- Mo(PF3)4 on Si-terminated tetragonal MoSi2(112): rev-vdW-DF2 (remark: the surface itself rearranges) smallest bond length between Mo of the adsorbate and Si of the surface 2.75 Å, shortest bond from adsorbate Mo to surface Mo 3.10 Å, maximum Mo-P bond length within the adsorbate 2.41 Å, maximum F-P bond length within the adsorbate 1.59 Å